Simulation summary

Within WC, the (1 1 0) face of CsCl-type TiFe (8.2 Å thick) is found to have a workfunction of 4.6 eV. Within PBEsol, a neutral interstitial hydrogen atom (H_i) in ordered Ge0.25Si0.75 [P1] (24-atom simulation cell) is found to have a largest displacement of a host atom of 0.456 Å.